Calculated properties

Formula; Space group; Case; Functional; Formation energy per atom [eV atom⁻¹]
orthorhombic Y2Cu4AlGa3; Amm2; -; r²SCAN; -0.47
trigonal Ba4SrTa4O15; P-3m1; -; r²SCAN; -3.35
chalcopyrite silver indium sulfide; I-42d; -; WC; -0.48
monoclinic TiMo2S3Se3; Cm; two-dimensional (2D) nanosheet, 1-layer; r²SCAN+D3(BJ); -0.91